r²SCAN predicts that SnPbSi2CGe3 (Pmm2) (1 + 1 superlattice) has an average bond length from Pb to its 2 closest atoms of 2.440 Å.